formula; symmetry; system; method; remark; result
Y-Pt-Al compound YPt2Al; No. 194; (10-10)-oriented surface, 7.5 Å thin film; DFT (r2SCAN); -; "average nearest-neighbour interatomic distance 2.617 angstrom; z_max − z_min of the slab's atomic positions 5.925 angstrom; shortest interatomic distance d_min 2.520 angstrom"
strontium nickel oxide (SrNi4O8); No. 166; Pd(Ni) (site 1 of 2), sublattice concentration 1/8; PBEsol+DMFT; -; "largest lasting magnetic moment of any d shell in the paramagnetic regime 1.002 μB; maximum equal-time d-shell moment 1.369 μB"
Cs2Al2P2S; C2/m; (010) surface, 9.9 Å film; WC; -; EA 2.02 eV
Cs2SO3; No. 164; -; DFT (r2SCAN); -; orientationally averaged effective hole mass (harmonic average) 2.349 m_0
zinc niobium fluoride (ZnNbF6); No. 148; (11-20)-oriented surface, 10.5 Å thin film; DFT-LDA; doubtful: it includes the strain energy of another functional's geometry; surface energy 0.71 J m⁻²
gamma2-Mn5Al8; -; Pd(Mn) (next to 6 Al and 6 Mn), sublattice concentration 1/10; hybrid DFT (HSE06); -; "electronic density of states near the Fermi level (within about 0.4 eV) 0.352 states/eV per atom; electron spin polarization in an energy window around EF -16.32 %; cell spin magnetic moment 33.23 μB; maximum spin magnetic moment on a single atom 4.003 μB"
Ag-Cu-Bi compound AgCu4Bi; No. 216; -; DFT (r2SCAN); doubtful; electronic density of states near the Fermi level (within about 0.4 eV) 0.220 states/eV per atom
Ti-Pt compound TiPt5; No. 65; (100)-oriented surface, 5.8 Å thin film; MEAM (force field); -; surface energy 2.65 J m⁻²